Calculated properties

Formula; Method; Remark; E_seg relative to the most stable bulk Rh site (negative = bound) [eV]
W diffusion along the Σ11 (113)[1-10] symmetric tilt grain boundary in fcc Rh; r²SCAN; this method missed its lab check; 0.00